{"compound": "(1,3-cyclohexadiene)(methylcyclopentadienyl)iridium adsorbed on bare Cu(111)", "system": "coverage 0.67 per nm², intact", "method": "vdW-DF2", "remark": "partly dissociated, with a bond stretched by over 18%", "shortest Ir(adsorbate)-Cu(surface) bond length [angstrom]": 2.61}